Compound	Space group	Case	Functional	Result
HfTaTi₂O₈	No. 12	-	r²SCAN	volume 11.4 Å³ per atom
Ta₂PdSe₆	No. 12	-	rev-vdW-DF2	density of states within about 0.2 eV of the Fermi level 0.167 states/eV per atom
LaYO₃	No. 155	(101̄0) slab, 6.9 Å film	GGA-PBEsol	electron affinity 1.61 eV
SrMgSe₂	No. 123	(1 1 0) slab, 11.8 Å film	HSE06@PBE	computed band gap 2.01 eV